formula  symmetry  case  method  remark  result
reaction Rh(MeCp)(chd)* → Rh(chd)* + (MeCp)* on Rh(211) precovered with 7.9 NH per nm²  -  1.78 nm² cell, chd: 1,3-cyclohexadiene  RPBE//rev-vdW-DF2  getting through the layer probably has a higher barrier  apparent activation energy relative to the gas-phase reactant 2.62 eV
O_i near the a-Al2O3/a-In3GaZn2O8 interface  -  2.4 Å into the amorphous In3GaZn2O8 from interface 1, bonded to 2 Ga + 1 O at charge +2, bonded to 2 Ga + 1 Zn at charge -2, Fermi level at the VBM of amorphous In3GaZn2O8, against O2 molecules  HISS  one site in one model; not converged with the cell's size; not checked against measurements  E^f (q = +2) -1.08 eV
O* on Ni-terminated delta-Ni2Si(100), axes b < a < c, pre-covered by 5.7 CO*/nm²  -  simulation cell of 1.05 nm² in the surface plane  rev-vdW-DF2  this method missed its lab check on clean surfaces  formation energy w.r.t. H2O(g) + H2(g) -0.21 eV; E_ads − E_ads(clean surface), positive if weaker 0.06 eV
monoclinic ZrO2  P21/c  La on Zr's site, net spin 2 μB at charge +1 and 1 μB at charge 0  DD-r2SCAN  the same atoms are lower as another defect; such values missed their lab check  vertical emission energy for recombination of a conduction band electron with the defect in charge state +1 3.78 eV
O_ad on the Al/Ru-terminated (110) facet of RuAl  -  -  rev-vdW-DF2  this method missed its lab check  formation energy w.r.t. H2O(g) + H2(g) -0.77 eV
Ti2AlN  P63/mmc  Pt migration by the vacancy mechanism, on Al's site, paired with a vacancy of Al  r2SCAN  this method missed its lab check  activation energy for diffusion with a frozen-in vacancy concentration 0.79 eV
gas-phase abstraction Mo((CH3)3CN)2Cl2 + CH3 → Mo((CH3)3CN)2Cl + CH3Cl  -  -  PW6B95-D3(BJ)//ωB97X-D3(BJ)  the same calculation in ωB97M-V missed its lab check on transition metals' reaction enthalpies  heat of reaction ΔH at 298 K 55.3 kJ mol⁻¹
oxygen vacancy near the a-La2O3/a-SiO2 interface  -  a-SiO2 side, 4.4 Å from interface 1, site with 2 Si nearest neighbors  TASK  one site in one model; includes a wider rearrangement of the stack; not converged with the cell's size; an unsure charge correction; the same calculation in HSE06 missed its lab check  (+2/+1) charge transition level above the VBM of amorphous La2O3 1.49 eV; (+1/0) charge transition level above the VBM of amorphous La2O3 1.62 eV